Calculated properties

- YHOSe (P21/m): r²SCAN lowest optical-branch frequency at the BZ center (negative for an imaginary mode) 96.14 1/cm